DFT results

1. HfZr3SiC2 (Cmcm): DFT-PBEsol ΔEf -0.87 eV per atom
2. Ta2RuPt (Cmmm), uniaxially strained by +1.6% along [001]: r2SCAN-L density of electronic states g(E) within roughly 0.2 eV on either side of the Fermi level 0.544 states/eV per atom
3. PdTeO3 (P21/m): DFT (LDA) direction-averaged hole mass mh (harmonic mean) 1.491 m_0
4. Mn2CoGe (P4/mmm): DFT-PBEsol lowest optical phonon frequency at Γ (imaginary shown as negative) 189.6 cm⁻¹